Computed values

| compound | space group | system | method | IP (G0W0, most stable surface) [eV] | EA (G0W0) [eV] |
|---|---|---|---|---|---|
| zirconium nitride fluoride | #129 | (0 0 1) slab | band alignment in G0W0 (on r2SCAN's bands) | 8.67 | 5.71 |
| LaTeCl | #129 | (1 1 1) slab | band alignment in G0W0 (on r2SCAN's bands) | 5.18 | 3.58 |
| β-zirconium chloronitride | - | (0001) slab | band alignment in G0W0 (on r2SCAN's bands) | 7.63 | 4.58 |
| RbICl | I4/mmm | (110) surface | band alignment in G0W0 (on r2SCAN's bands) | 7.29 | 2.97 |
| ArHgAs₄O₆ | #191 | (0001) slab | band alignment in G0W0 (on r2SCAN's bands) | 8.63 | 3.99 |
| HgPb₂O₂Cl₂ | #12 | (0 0 1) slab | band alignment in G0W0 (on r2SCAN's bands) | 7.02 | 3.34 |
| ZnLiSbS₄ | #82 | (1 0 0) slab | band alignment in G0W0 (on r2SCAN's bands) | 7.95 | 4.51 |
| PtS₆Cl₂ | #14 | (1 0 0) slab | band alignment in G0W0 (on r2SCAN's bands) | 7.62 | 4.42 |
| GaAsO4 | P-421m | (100) surface | band alignment in G0W0 (on r2SCAN's bands) | 9.69 | 6.34 |
| ilmenite-type SnTiO₃ | - | (0001) slab | band alignment in G0W0 (on r2SCAN's bands) | 5.44 | 2.91 |
| SnMgI₄ | #13 | (1 0 0) slab | band alignment in G0W0 (on r2SCAN's bands) | 6.76 | 3.17 |
| SiNI | Pca21 | (010) surface | band alignment in G0W0 (on r2SCAN's bands) | 6.66 | 1.97 |
| niobium oxydibromide | #5 | (1 0 0) slab | band alignment in G0W0 (on r2SCAN's bands) | 6.76 | 4.60 |
| AcTlOF₂ | #129 | (0 0 1) slab | band alignment in G0W0 (on r2SCAN's bands) | 5.71 | 1.66 |
| TlAs₄O₆I | #191 | (0001) slab | band alignment in G0W0 (on r2SCAN's bands) | 7.26 | 2.75 |